First-principles data

Formula; Symmetry; System; Functional; Remark; Result
Ir(111) surface with a 1/4 ML (2×2) oxygen overlayer in fcc hollow sites; -; "surface Ir atom (bonded to O and 9 Ir, and to Zr of the adsorbate; 1.2 Å below the adsorbate-free surface's top heavy atom) beside intact adsorbed ZrCl4, surface coverage 0.98 nm⁻²"; r²SCAN ΔSCF on r²SCAN+rVV10 geometries; its lab check passed, but had no case like this; "binding energy E_b of the iridium 4f7/2 level with respect to the Fermi energy after calibration to one experimental line 60.65 eV; binding energy offset of the iridium 4f7/2 photoemission peak from the substrate's own peak -0.16 eV; initial-state component of the Ir 4f7/2 binding energy shift with respect to the substrate line -0.30 eV; core-hole screening contribution to the Ir 4f7/2 BE shift relative to the substrate signal 0.14 eV"
beta-Ga2O3; #12; As replacing O, at the O site with 3 Ga neighbors (average distance 1.91 Å), spin moment 1 μB in the 0 charge state and 0 μB in the -1 charge state; r²SCAN; "one charge is never the lowest (negative U); the host also self-traps holes; such energies were too low in their lab check"; photon energy of vertical emission on hole capture at charge -1, if radiative 1.16 eV
Si; -; substitutional Ti impurity, charge -1, spin 1/2, about D2d symmetry, nucleus: Si with 4 Si at 2.34 to 2.36 Å, 5.98 Å from the atom with the most spin, mean of 8 alike; PBEsol on HSE06 geometries; "sensitive to the k-mesh; the isotropic part lacks core polarization"; "²⁹Si isotropic hf coupling (A_xx + A_yy + A_zz)/3 1.71 MHz; ²⁹Si anisotropic hyperfine parameter b (with A∥ = a + 2b) -0.37 MHz"
P substituting for Ti at the (131) twin boundary in C54 TiSi2; -; 1.37 solute atoms per nm², with a the shortest axis and c the longest; r²SCAN; not checked against measurements; lowest segregation energy relative to the same kind of site in bulk TiSi2 (negative if bound) -1.15 eV
the gas-phase reaction SeHI → Se + HI; -; -; transition-state theory on r²SCAN-D4//PBE0-D3(BJ); "not checked against measurements; the program warned about an electronic state; the products need a change of spin"; "log10 of the first-order rate coefficient at the high-pressure limit, in s⁻¹, at 200 °C -10.9; log10 of the first-order rate coefficient at the high-pressure limit, in s⁻¹, at 300 °C -6.7; log10 of the first-order rate coefficient at the high-pressure limit, in s⁻¹, at 400 °C -3.7"
Ta4N3; #139; W diffusion via vacancies, ordered compound, not a random alloy, X_Ta–V_Ta pair (X = migrating atom); r²SCAN; "this method missed its lab check; a lower path may be missing"; extrinsic diffusion activation energy (fixed vacancy concentration) 4.00 eV
the aqueous cleavage of the Ge-O bond of Ge(OH)2F-OSiH3 (a cluster model of SiGe's oxide) by HF with H3O⁺; -; 3 further explicit waters, etchant at 1 mol/L, its parts already together, associative path; ωB97M-V/SMD//B3LYP-D4; this method missed its lab check; "relative Gibbs energy of the pre-reactive complex (25 °C, separated reactants as zero) 30.2 kJ mol⁻¹; Gibbs free energy at 25 °C of adduct intermediate Int1 referenced to the infinitely separated reactants 13.9 kJ mol⁻¹; Gibbs free energy of the second intermediate (adduct) relative to the separated reactants at 25 °C -3.8 kJ mol⁻¹; G(TS3) − ΣG(isolated reactants) for Ge–O bond making with H transfer at 25 °C 26.8 kJ mol⁻¹; relative free energy ΔG of the adduct INT3 at 25 °C with the separated reactants as reference -8.5 kJ mol⁻¹; Gibbs free energy of the fourth transition state (2 H transfers) relative to the separated reactants at 25 °C 8.2 kJ mol⁻¹"
wet-etch step in which HF in water breaks the Ta-O bond of the Ta2O5 cluster model TaO(OH)2-OTaO(OH)2; -; extra explicit waters: 3, etchant: 1 M, path: new group binds to the metal first; LC-ωPBE-D3(BJ)/SMD//B3LYP-D4; "this method missed its lab check; includes the metal's uptake of water; the metal may hold too few waters; forms with a further bridge, which can be much lower, were left out"; "relative Gibbs energy of the pre-reactive complex (25 °C, separated reactants as zero) -43.5 kJ mol⁻¹; Gibbs free energy of the first transition state (Ta-F bond formation) relative to the separated reactants at 25 °C -21.7 kJ mol⁻¹; Gibbs free energy of the first intermediate (bond intact, new non-water ligand on the metal) relative to the separated reactants at 25 °C -132.9 kJ mol⁻¹; free energy of the second transition state (2 hydrogen transfers) with respect to the isolated reactants at 25 °C -58.4 kJ mol⁻¹; free energy of intermediate 2, with the bond unbroken and a new non-aqua ligand on the metal centre, relative to the isolated reactants at 25 °C -103.3 kJ mol⁻¹; Gibbs free energy of TS3 (Ta-O bond cleavage) relative to the separated reactants at 25 °C -34.8 kJ mol⁻¹"
α-cristobalite SiO2(101) with 4.9 single silanols per nm²; -; B atom (bonded to 3 H, and to O of the surface) of intact adsorbed BH3, coverage 0.61 per nm²; r²SCAN+rVV10; -; "smallest bond length d(B–H) 1.20 angstrom; longest B–H bond length 1.22 angstrom; d(B–O_surf) 1.65 angstrom; vertical distance above the highest heavy atom of the adsorbate-free surface 1.3 angstrom"
fluorinated monoclinic HfO2(-111) surface (18.3 F/nm²); -; Si atom (bonded to 3 C and Cl) of intact adsorbed SiMe3Cl, surface coverage 0.76 nm⁻²; HSE06 ΔSCF on r²SCAN+rVV10 geometries; "its lab check passed, but had no case like this; the surface is metastable, as it has a lower form; a bond of the surface opens"; Si 2p3/2 binding energy (referenced to the vacuum level of the adsorbate-free surface, calibrated to one measured line) 108.19 eV
gas-phase reaction WO → W + O; -; -; r²SCAN-D4//PBE0-D3(BJ); "not checked against measurements; spin-orbit coupling is treated only roughly; a ground state's spin is unsure"; bond dissociation enthalpy at 298 K 655.5 kJ mol⁻¹
RuCl adsorption on Ru/Si-terminated CsCl-type RuSi(110); -; -; optB88-vdW//rev-vdW-DF2; the same calculation in rev-vdW-DF2 missed its lab check; reaction energy of formation from solid ruthenium, gaseous HCl and gaseous H2 0.15 eV
third transition state in the aqueous cleavage of the Si-O bond of Si(CH(CH3)2)(OH)2-OSiH3 (a cluster model of a low-k film or a silane's monolayer) by HF; -; "3 further explicit waters, etchant at 1 mol/L, associative path; at this point: Si-O breaks"; B3LYP-D4/C-PCM; -; "interatomic distance r(Si-O) for the bond to the departing group 2.341 angstrom; magnitude of the imaginary vibrational frequency 114 1/cm"
gas-phase reaction Rh(EtCp)(CO)2 + H2 → RhH(CO)2 + EtCpH; -; -; transition-state theory on PBE0-D3(BJ); "not checked against measurements; the saddle lies below the separated products; oxidative addition wasn't searched"; "log10(k′/s⁻¹), with k′ the pseudo-first-order rate constant at 100 Pa co-reactant and 200 °C -11.1; log10(k′/s⁻¹), with k′ the pseudo-first-order rate constant at 100 Pa co-reactant and 300 °C -8.5; log10(k′/s⁻¹), with k′ the pseudo-first-order rate constant at 100 Pa co-reactant and 400 °C -6.6"
aqueous equilibrium [Cu(CN)3]²⁻ + CN⁻ ⇌ [Cu(CN)4]³⁻; -; ligand, in any protonation state: cyanide; r²SCAN-D4/SMD//B3LYP-D4 with no outer waters; "the same calculation in ωB97M-V/SMD missed its lab check; the method's mean absolute error on like measurements is 8.8 log units"; common logarithm of the equilibrium binding constant at 25 °C 3.0
clean Cu(111); -; B atom (bonded to 3 Cl, and to 3 Cu of the surface) of intact adsorbed BCl3, surface coverage 1.14 nm⁻²; RPBE ΔSCF on r²SCAN+rVV10 geometries; its lab check passed, but had no case like this; binding energy E_b of the boron 1s level with respect to the Fermi energy after calibration to one experimental line 191.74 eV
atomic I adsorbed on Mo/Si-terminated tetragonal MoSi2(110); -; -; rev-vdW-DF2; -; "zero-point energy change on adsorption (ΔZPE) 0.01 eV; adsorbate net charge from Bader charge analysis -0.43 e; adsorption-induced work function shift Δφ for a surface area of 1.25 nm² per adsorbate 0.43 eV; highest harmonic vibrational frequency of the adsorbate 121 1/cm"
the reactant complex of the gas-phase ligand exchange Rh(CH2CHCH2)(CO)2 + BH3 → RhH(CO)2 + BH2CH2CHCH2; -; singlet; ωB97X-D3(BJ); -; "B-C bond distance (bond that forms during the reaction) 3.52 angstrom; MBO(B–C) for the bond formed during the reaction 0.00"
peroxide defect formed by hole self-trapping (charge state +2) in a-InGaZnO4; -; avg. of sites at the VB top, E_F at the CB bottom, vs. perfect film; DD-PBE0; "a learned potential made the glass; not checked against measurements, and a related check on crystals missed"; formation energy of the defect in the +2 charge state 4.20 eV
SiHCl3(a) → SiHCl2(a) + Cl(a) on NiSi(111)-Ni/Si; -; -; r²SCAN+rVV10//rev-vdW-DF2; not checked against measurements; energy change of the surface reaction, each species adsorbed on its own -1.56 eV
SnAu; #194; slip along [0001] on the (11-20) plane, interlayer distance across the slip plane: 2.18 Å; r²SCAN; -; magnitude of the slip vector 5.607 angstrom
cleavage of the Ge–H bond in the SiGe cluster model Ge(SiH3)2(OH)–H by HF in aqueous solution; -; 3 additional explicit water molecules, 1 M etchant, associative mechanism; LC-ωPBE-D3(BJ)/SMD//B3LYP-D4; "this method missed its lab check; the change with temperature is unreliable; ωB97M-V's barriers for Ge and SiGe are far above those from measured etch rates"; log10 of the Eyring rate constant per bond (s⁻¹) at 80 °C and 1 M etchant -7.6
gaseous Te(CF3)Cl; -; -; PBE0-D3(BJ); -; "central-atom-to-ligand Te-C distance 2.179 angstrom; central-atom-to-ligand Te-Cl distance 2.319 angstrom; IAO atomic charge at the Te center 0.46 e; q_Bader(Te), central atom 0.74 e"
supported Pt_6 cluster on a graphene sheet; -; most stable 3D or vertical isomer; r²SCAN+rVV10; -; "minimum intra-cluster Pt-Pt bond length 2.41 angstrom; nearest-neighbor distance to a surface C atom 2.19 angstrom; Bader charge transfer from the cluster to the support (positive when the cluster loses electrons) 0.09 e; m_s of the cluster (Hirshfeld, net) 1.9 μB; binding energy of the cluster to the surface, relative to the free cluster in the same frozen geometry (positive if bound) 2.88 eV"
IrF3* → IrF2* + F* step on the Si-terminated IrSi(011) slab (axes b < a < c); -; -; r²SCAN+rVV10//rev-vdW-DF2; "the same calculation in rev-vdW-DF2 missed its lab check; further bonds break past the saddle"; forward barrier E_a,fwd, referenced to the adsorbed reactant 0.20 eV
4H-SiC (P63mc) with Sb on 0.781% of the Si sites (3.8×10²⁰ cm⁻³); -; periodic array of neutral dopants, site beside 4 C (hexagonal), at the undoped r2SCAN lattice, site symmetry 3m, no spin-orbit coupling; LAK on r²SCAN geometries; "the same calculation in HSE06 missed its lab check; another form is close in energy, and other methods may prefer it"; "optical effective mass for E ∥ c (pure host, rigid bands, equal electron count) 0.460 m0; optical mass tensor component normal to c for undoped host bands rigidly filled to the same electron density 0.405 m0"
monoclinic ZrO2; #14; defect pair of an O vacancy and Cl replacing O, charge -2, spin 1/2, on the O site with 4 Zr at a mean 2.21 Å and the O site with 3 Zr at a mean 2.09 Å, about C1 symmetry, nucleus: Zr with 7 O at 2.05 to 2.40 Å, 5.65 Å from the atom with the most spin; HSE06; -; "spin density integrated over the atom's Voronoi cell -0.017 electrons; atomic d spin population ρ_d (PAW sphere) -0.014 electrons"
N + Sn system (two neutral atoms in free space); -; lowest electronic state obtained, classical binary collision, repulsive part of the potential only, energy in the centre-of-mass frame; scalar-relativistic CCSD(T); not checked against measurements; "MTCS at 100 eV 2.94 Å²; MTCS at 300 eV 1.69 Å²; MTCS at 1000 eV 0.829 Å²; MTCS at 3000 eV 0.369 Å²"
one Rh atom on free-standing pristine monolayer GaSe; -; where it lands; r²SCAN+rVV10; -; "electrons lost by Rh according to Bader charge analysis -0.05 e; Hirshfeld atomic spin moment, Rh 0.69 μB; total spin magnetic moment 1 μB; shortest Rh–Ga distance d_min 2.22 angstrom; shortest Rh–Se distance d_min 2.40 angstrom"
Σ59 (7-13)[11-2] symmetric tilt grain boundary in fluorite CoSi2; -; -; RPBE; "not checked against measurements; may include another fault beside the boundary; a lower structure may exist"; ideal work of separation 2.55 J/m²
Sc + Pt system (two neutral atoms in free space); -; energies in the center-of-mass system, collision at zero impact parameter, lowest state found; scalar-relativistic Hartree-Fock; "not checked against measurements; lacks spin-orbit coupling, which matters here"; "turning-point distance for a collision energy of 1 eV 1.856 angstrom; turning-point distance for a collision energy of 3 eV 1.752 angstrom; turning-point distance for a collision energy of 10 eV 1.550 angstrom; turning-point distance for a collision energy of 30 eV 1.334 angstrom; turning-point distance for a collision energy of 100 eV 1.081 angstrom"
rutile TiO2 supercell (16 formula units) with 1 Mg and 2 Ta substituting for Ti atoms; -; most stable of the configurations tested, unstressed, monoclinic Cm, axes as in ideal rutile with a ≤ b; r²SCAN+rVV10; "not checked against measurements; the rutile cell can't hold a distortion that may lower it; functionals disagree on how polar it is; undoped rutile TiO2 comes out much too soft; includes local shifts around the defects"; "mean polar displacement Δ_Ti along a 0.009 angstrom; site-averaged Ti polar displacement δ_b 0.009 angstrom; mean polar displacement Δ_Ti along c 0.014 angstrom"